formula	space group	case	method	remark	result
CaNiO3	R-3c	-	BEEF-vdW	-	density of electronic states g(E) within roughly 0.2 eV on either side of the Fermi level 0.523 states/eV per atom
Sn2SbSe4	Fdd2, no. 43	-	HLE17	-	density of electronic states g(E) within roughly 0.4 eV on either side of the Fermi level 0.371 states/eV per atom
Na2Cu2CrTe4	C2/m, no. 12	-	HSE06	-	density of electronic states g(E) within roughly 0.2 eV on either side of the Fermi level 0.227 states/eV per atom; spin polarization near the Fermi level 4.41 %; largest local magnetic moment (spin contribution) 3.445 Bohr magnetons
Hf2NiGe2	C2/m, no. 12	(010) facet, 5.9 Å film	r2SCAN	-	density of electronic states g(E) within roughly 0.2 eV on either side of the Fermi level 0.777 states/eV per atom
PbSnS2	R-3m, no. 166	Sb_Sn defect, 1 in 7	HSE06	doubtful	substitution energy 1.21 eV
Mn2Ni4Zn3	C2/m, no. 12	(001) facet, 14.7 Å film	AM05	doubtful: it includes the strain energy of another functional's geometry	surface energy 2.26 J/m^2
Zr4Al	I4/m, no. 87	-	r2SCAN-L	doubtful: it includes the strain energy of another functional's geometry	E_form -0.18 eV per atom
Ba2Ta2O7	Cmcm, no. 63	K_Ba defect (12-fold site), 1 in 8	HSE06	doubtful: the run may have ended in a false, metastable or unconverged electronic or spin state	calculated widest DOS gap near the Fermi level E_F 4.283 eV; net spin magnetisation per cell 0.500 Bohr magnetons; largest local magnetic moment (spin contribution) 0.069 Bohr magnetons
CdI2	P-3m1, no. 164	nanosheet, 1 layer	HSE06+D3	-	energy of cleavage 0.13 J/m^2
Ba4AgGe	C2/c, no. 15	neutral V_Ba defect (site 1 of 2), 24-atom cell	HSE06	-	density of electronic states g(E) within roughly 0.4 eV on either side of the Fermi level 0.704 states/eV per atom
Fe2Pt2Ni5	-	(100)-oriented slab, about 12 Å thick (on the ordered crystal's own axes), with Mn for the outermost Ni	r2SCAN	-	density of electronic states g(E) within roughly 0.2 eV on either side of the Fermi level 0.704 states/eV per atom; spin polarization near the Fermi level -53.35 %; largest local magnetic moment (spin contribution) 3.707 Bohr magnetons
Mo2AsS2	P21/m, no. 11	-	r2SCAN+SOC	-	density of electronic states g(E) within roughly 0.2 eV on either side of the Fermi level 0.322 states/eV per atom